| formula | symmetry | functional | result | lab value |
|---|---|---|---|---|
| BiNiSbO6 | P4_2nm, No. 102 | r2SCAN+U | in-plane (ab) electron effective mass 0.26 mₑ; electron effective mass along [001] 0.23 mₑ | - |
| Cr5S4 | I4/m, No. 87 | DFT-r2SCAN | Cr 3d projected DOS at the Fermi level (states/eV per Cr atom) 0.72; S 3p projected DOS at the Fermi level (states/eV per S atom) 0.27 | - |
| Zr5Zn4Al | P4/mmm | DFT-r2SCAN | λ_dip (reflectance) 700 nm; dip reflectivity R_dip 52 % | - |
| anatase-type SnO2 | I41/amd | DFT-r2SCAN | band-gap shift per unit pressure 55.3 meV/GPa; calculated volumetric deformation potential of the energy gap -9.10 eV; calculated V(∂E_g^dir/∂V) -11.2 eV; bulk modulus 165 GPa | SnO2 (P42/mnm): bulk modulus = 212.3 GPa (adiabatic) |
| C15H16N2O4 | P-1 | r2SCAN+rVV10 | calculated minimum vertical gap between the valence and conduction bands 2.80 eV | - |
| WCo2Pt | I-4m2, No. 119 | DFT-r2SCAN | C_abs/V of a small sphere in water (400–700 nm) 7.0 μm²/μm³; C_abs/V of a small sphere in water (700–1350 nm) 3.3 μm²/μm³ | - |
| YScOSe2 | P4/nmm, No. 129 | r2SCAN shifted to the HSE06 gap | calculated energy difference ΔE (absorption onset minus band gap) 1.10 eV; direct absorption edge (α = 10 μm⁻¹) 2.71 eV; absorption coefficient at 589 nm from direct transitions 1.0 per μm; photovoltaic efficiency limit of a 0.5 μm film from direct optical transitions 8.7 % | - |
| Rb3AuI2 | Immm, No. 71 | r2SCAN+rVV10 | number of 4p electrons per rubidium atom in filled states 6.0; rubidium 4p band centre (filled states only, valence band top at zero) -9.81 eV; number of 5d electrons per gold atom in filled states 10; gold 5d band centre (filled states only, valence band top at zero) -0.96 eV; number of 5p electrons per iodine atom in filled states 5.7; iodine 5p band centre (filled states only, valence band top at zero) -0.93 eV | - |
| Ca2AgSi2 | C2/m, No. 12 | DFT-r2SCAN | Bader volume averaged over Ca sites 14.4 Å^3; Bader volume averaged over Ag sites 24.3 Å^3; Bader volume averaged over Si sites 28.5 Å^3 | - |
| RbK2GdV2O8 | P-3m1, No. 164 | DFT-r2SCAN | in-plane (ab) electron effective mass 1.3 mₑ; electron effective mass along [001] 3.5 mₑ | - |
| Fr3Hg2F9 | P-3m1, No. 164 | r2SCAN shifted to the HSE06 gap | static index of refraction (electronic only) 3.60; ε_inf 13.0; n at 589 nm 0.61; long-wavelength birefringence 1.191; birefringence Δn at 589 nm 0.125; direct absorption edge (α = 1 μm⁻¹) 0.47 eV | - |
| Rh6GeB3 | P2_1/m, No. 11 | DFT-r2SCAN | plasma frequency 2.29 eV; root-mean-square Fermi velocity 1.91 ×10⁵ m/s; ρλ 20.4 ×10⁻¹⁶ Ω m²; smallest principal plasma frequency 1.87 eV; maximum plasma frequency 2.92 eV; ρλ product along the best axis 13.2 ×10⁻¹⁶ Ω m² | - |
| Sr9Co2Mn5O21 | C2/c, No. 15 | r2SCAN+U | m_e* 46.00 mₑ | - |
| AgH3C5O3S | P-1, No. 2 | DFT-r2SCAN | bulk modulus K 20 GPa | - |
| LaAgSn2Te4 | P2/m, No. 10 | r2SCAN + spin-orbit coupling | spin splitting ΔE_VB 0.00 meV; linear-in-k valence-band spin-splitting parameter 0.00 eV Å; conduction-band spin splitting 0.00 meV; coefficient α of the linear-in-k spin splitting in the conduction band 0.00 eV Å | - |
| La4N2Se3 | C2/m, No. 12 | r2SCAN+rVV10 | energy above the convex hull 20 meV per atom; cohesive energy per atom 5.99 eV atom⁻¹; crystal density 5.96 g/cm³ | - |